formula	symmetry	case	functional	remark	result	experimental value
Al₂Ti	Fm3̄m	(111) surface plane, d_slab = 14.2 Å	vdW-DF-cx	doubtful: it includes the strain energy of another functional's geometry	surface energy 0.6 J m-2	-
Si₃Ge₂Sn	P3m1	(112̄0) surface plane, 8.1 Å slab, dangling bonds saturated with H	HSE06@PBE	-	calculated smallest direct gap 1.798 eV	-
α-gallium nitride	-	(101̄0) surface plane, d_slab = 5.6 Å	GGA-PBE	-	calculated E_g 1.8 eV	bulk GaN (wurtzite, P63mc): band gap 3.39 eV (298 K)
CaC2-I	I4/mmm	(110) surface, 10.8 Å film	r²SCAN	-	calculated smallest direct gap 2.146 eV	-
ordered Ge₁.₅Si₁.₅N₄	P6̄	bismuth on the germanium site, on 1 of 6 sublattice sites	AM05	doubtful	total magnetization of the cell 0.500 μ_B; largest on-site spin moment 0.112 μ_B	-
corundum-type indium oxide	R3̄c	(0001) surface plane, d_slab = 9.8 Å	r2SCAN+rVV10	-	electron affinity χ 4.9 eV	In2O3 (Ia-3): electron affinity 4.5 eV
NbCoPb	F4̄3m	(110) surface plane, d_slab = 10.6 Å	GGA-PBEsol	doubtful: the gap is so narrow that the bands may be crossed or inverted	calculated E_g 0.0 eV	-
titanium dioxide-II	Pbcn	(001) surface plane, d_slab = 9.8 Å	PBE+U	-	electron affinity χ 4.1 eV	TiO2 (rutile, P42/mnm): electron affinity 4 eV (single crystal, vacuum-reduced n-type, derived using Au work function 4.9 eV, Au Schottky barrier height)